Calculated properties

| Compound | Case | Theory | Remark | Hole mass (harmonic mean over directions) [m_e] |
|---|---|---|---|---|
| ZnBi2Te4 | sheet, +3.6% biaxial strain in its plane | revPBE | doubtful | 0.783 |